Computed values

| Compound | Space group | Case | expt. | Method | Remark | Result |
|---|---|---|---|---|---|---|
| AlB2As3 | P-3m1 | at p = 4.5 GPa | - | PBEsol+SOC | - | electronic DOS in a window of about ±0.4 eV centered on the Fermi energy 0.335 states/eV per atom |
| PbSi2S | Cm | at p = 4.5 GPa | - | rev-vdW-DF2 | doubtful | electronic DOS in a window of about ±0.4 eV centered on the Fermi energy 0.309 states/eV per atom |
| Hf4GaN3 | P63/mmc | - | - | PBE | - | electronic DOS in a window of about ±0.4 eV centered on the Fermi energy 0.229 states/eV per atom |
| Mo3SnSe8 | P-6m2 | - | - | r2SCAN+rVV10 | - | electronic DOS in a window of about ±0.4 eV centered on the Fermi energy 0.147 states/eV per atom |
| Mn3Pt | P-4m2 | -1.5% biaxial strain in the (001) plane | unstrained Mn3Pt (cubic, Pm-3m): ordered moment = 3 μB (for Mn, 77 K) | PBEsol | - | electronic DOS in a window of about ±0.4 eV centered on the Fermi energy 1.071 states/eV per atom; maximum site-projected spin moment 2.533 μB; strain energy per atom 5.624 meV per atom; half-trace of the in-plane stress tensor (compression negative) -4.837 GPa |
| TaNb5AsP5 | Cm | [001]–[010] shear strain: +0.75% | - | PBE | - | electronic DOS in a window of about ±0.4 eV centered on the Fermi energy 0.261 states/eV per atom |
| GaB5N3P3 | P3m1 | at 4.5 GPa | - | r²SCAN | - | electronic DOS in a window of about ±0.4 eV centered on the Fermi energy 0.093 states/eV per atom |
| HfNb3Ge4 | Pmmn | - | - | r²SCAN | - | electronic DOS in a window of about ±0.4 eV centered on the Fermi energy 0.459 states/eV per atom |
| Ti3NiSi8 | Cmmm | - | - | PBE | - | electronic DOS in a window of about ±0.4 eV centered on the Fermi energy 0.463 states/eV per atom |
| Ni4B3 | Pnma | (010) plane strained biaxially by -0.8% | - | PBEsol | - | electronic DOS in a window of about ±0.4 eV centered on the Fermi energy 0.339 states/eV per atom; strain energy per atom 1.168 meV per atom; half-trace of the in-plane stress tensor (compression negative) -2.759 GPa |
| In2AuSb3 | Cc | - | - | RPBE | - | electronic DOS in a window of about ±0.4 eV centered on the Fermi energy 0.492 states/eV per atom |
| TiSeS | Imma | - | - | PBE | - | electronic DOS in a window of about ±0.4 eV centered on the Fermi energy 0.257 states/eV per atom |
| HfVTi2O8 | Cmm2 | - | - | PBEsol | doubtful: the average over energy may be far from the value at the Fermi level itself, and can even change the other way | electronic DOS in a window of about ±0.4 eV centered on the Fermi energy 0.283 states/eV per atom; spin polarization near the Fermi level 91.65 % |
| HfTi2Ta3N6 | Pmm2 | - | - | AM05 | - | electronic DOS in a window of about ±0.4 eV centered on the Fermi energy 0.416 states/eV per atom |
| V2STe2 | P-6m2 | spins alternating (11-20) planes | - | optB86b-vdW | - | electronic DOS in a window of about ±0.4 eV centered on the Fermi energy 0.793 states/eV per atom; maximum site-projected spin moment 1.037 μB |
| HfNbO4 | P21 | - | - | r²SCAN | doubtful | electronic DOS in a window of about ±0.4 eV centered on the Fermi energy 0.398 states/eV per atom |
| ZrNbO2 | P-6 | - | - | PBE | - | electronic DOS in a window of about ±0.4 eV centered on the Fermi energy 0.496 states/eV per atom |
| ZrMoIr2Si2 | Pmc21 | at p = 2 GPa | - | r²SCAN | - | electronic DOS in a window of about ±0.4 eV centered on the Fermi energy 0.427 states/eV per atom |
| Ta4Nb3C7 | R-3m | (0001) plane strained biaxially by -2% | - | PBE | - | electronic DOS in a window of about ±0.4 eV centered on the Fermi energy 0.331 states/eV per atom; strain energy per atom 17.93 meV per atom; half-trace of the in-plane stress tensor (compression negative) -13.15 GPa |
| WRe3S4Te4 | P3m1 | - | - | rVV10 | - | electronic DOS in a window of about ±0.4 eV centered on the Fermi energy 0.586 states/eV per atom |
| NbWV2O8 | P2/m | +2% uniaxial strain along [100] | - | PBE | - | electronic DOS in a window of about ±0.4 eV centered on the Fermi energy 0.492 states/eV per atom; spin polarization near the Fermi level 68.35 %; maximum site-projected spin moment 1.641 μB; strain energy per atom 2.020 meV per atom; tension-positive uniaxial stress 3.147 GPa |
| WZrS3Te | P-6m2 | in the WMoS3Te lattice | - | PBE+D3(BJ) | doubtful | electronic DOS in a window of about ±0.4 eV centered on the Fermi energy 0.319 states/eV per atom |
| WSi3C4 | P3m1 | +2.25% biaxial strain in the (0001) plane | - | PBE | - | electronic DOS in a window of about ±0.4 eV centered on the Fermi energy 0.194 states/eV per atom; strain energy per atom 16.78 meV per atom; half-trace of the in-plane stress tensor (compression negative) 10.26 GPa |
| ZrCo6Ge3Si3 | P-6m2 | - | - | PBE | - | electronic DOS in a window of about ±0.4 eV centered on the Fermi energy 0.708 states/eV per atom |